First-principles data

At the HSE06 level, CuInMnSe3 (Cm) shows a calculated minimum direct energy gap of 1.29 eV.

At the HSE06 level, γ-InSe shows a calculated minimum direct energy gap of 1.15 eV. Measurements on InSe (R3m) find a smallest direct gap of 1.35 eV (rhombohedral).